DFT results

| compound | symmetry | case | functional | remark | result |
|---|---|---|---|---|---|
| Ti2VMoC4 | R3m | - | SevenNet-l3i5 (machine-learned potential) | - | elastic stiffness coefficient c44 44.69 GPa; Poisson's ratio (Hill) 0.357; longitudinal sound speed in the polycrystalline material 7.988 km/s; aggregate shear-wave velocity VS 3.767 km/s; θD from elastic constants 586.8 K |
| Ni5Al | Cmmm, No. 65 | uniaxially strained by -4.5% along [001] | PBEsol | without LO-TO splitting | ω_max(Γ) 356 cm-1 |
| CoAl4As4Se | R3m, No. 160 | - | LDA | - | D(E) averaged from about 0.2 eV below to about 0.2 eV above EF 0.457 states/eV per atom; electron spin polarization in an energy window around EF -59.10 %; largest atomic spin magnetic moment 2.132 μB |
| Pt2SiGe2 | Cm, No. 8 | - | r²SCAN | - | D(E) averaged from about 0.2 eV below to about 0.2 eV above EF 0.287 states/eV per atom |
| Sr2CdO2Br2 | C2/m, No. 12 | - | r²SCAN+D3(BJ) | - | softest optical mode frequency at q = 0 (negative if unstable) 65.87 cm-1; mean high-frequency relative permittivity 3.600; orientationally averaged refractive index in the long-wavelength limit 1.897 |
| RbNaCdS2 | I-4m2, No. 119 | - | PET-OMat-S (machine-learned potential) | without LO-TO splitting | ω_max(Γ) 277 cm-1 |
| AgInGa4S4Se4 | P-42m, No. 111 | - | optB88-vdW | - | formation enthalpy -0.61 eV atom⁻¹ |
| Cu2SnTe3 | Imm2 | -1.6% biaxial strain in the (001) plane | PBEsol | - | softest optical mode frequency at q = 0 (negative if unstable) 45.23 cm-1 |
| MgV4AlC2 | P-6m2, No. 187 | - | HSE06 | - | V/N 12.3 Å³/atom |
| cubic indium nitride | - | under biaxial strain of -0.8% in the (001) plane | PET-OMat-S+D3(BJ) (machine-learned potential) | - | E_strained − E_unstrained 0.912 meV per atom; mean in-plane stress σ∥ (positive = tensile) -1.161 GPa |
| SrRu2BGe2 | P4/mmm | - | AM05 | - | V/N 16.2 Å³/atom |
| Ti2TaCd | Fm-3m | - | MACE-MPA-0 (machine-learned potential) | - | V/N 17.5 Å³/atom |
| ordered CdS0.2Se0.6Te0.2 | R3m, No. 160 | uniaxially strained by +2.4% along [11-20] | PBE0+SOC | - | V/N 29.6 Å³/atom |
| Rb3PSe4 | I-43m, No. 217 | same cell size and shape as Rb3SbSe4 | GW (G0W0@PBE) | - | calculated direct band gap 3.827 eV |
| ordered In0.25Al0.75Sb | P3m1, No. 156 | - | HSE06 | - | calculated direct band gap 1.181 eV |
| GeTiS2Se2 | P3m1, No. 156 | - | r²SCAN+rVV10 | - | softest optical mode frequency at q = 0 (negative if unstable) 16.32 cm-1 |
| Ta2PdSi2 | Immm, No. 71 | same cell size and shape as Zr2PdSi2 | r²SCAN | without LO-TO splitting | ω_max(Γ) 430 cm-1 |
| Ge3Si2C | P3m1 | - | PBEsol | - | θD from elastic constants 457.0 K |
| CuAuCdGeS3Te | P1, No. 1 | external pressure of 4 GPa | MACE-MPA-0 (machine-learned potential) | - | softest optical mode frequency at q = 0 (negative if unstable) 19.96 cm-1 |
| AgAlGeO4 | I-4, No. 82 | - | TASK | doubtful | hole effective mass mh* harmonically averaged over directions 4.154 m_0 |
| ordered MgSe0.75Te0.25 | Cm, No. 8 | uniaxially strained by +1% along [010] | r²SCAN | - | calculated band gap 2.73 eV |
| Ge2BO3Br | P321, No. 150 | - | r²SCAN | without LO-TO splitting | ω_max(Γ) 1197 cm-1 |
| Rh2CdPb3 | Fmmm, No. 69 | - | HSE06 | - | calculated band gap 0.00 eV |
| Ti2PdSb3 | P-4m2, No. 115 | - | MACE-MPA-0 (machine-learned potential) | without LO-TO splitting | ω_max(Γ) 198 cm-1 |